Computed values

Within GGA-PBE, orthorhombic TaMo6 (space group Fmmm, orthorhombic) (uniaxial [010] strain of +2%) is found to have a lattice parameter a of 3.170 Å, a b-axis lattice constant of 4.603 Å, a length of lattice vector c of 31.17 Å, a crystallographic density Dx of 11.05 g cm⁻³, an average nearest-neighbor distance ⟨dNN⟩ of 2.718 Å and a d_min(Mo–first shell) of 2.703 Å. orthorhombic HfZrTi3N5 (space group Imm2, orthorhombic) was studied in GGA-PBE, where its lattice parameter a equals 3.103 Å, its b-axis lattice constant equals 4.407 Å, its length of lattice vector c equals 15.50 Å, its crystallographic density Dx equals 7.572 g cm⁻³ and its average nearest-neighbor distance ⟨dNN⟩ equals 2.158 Å.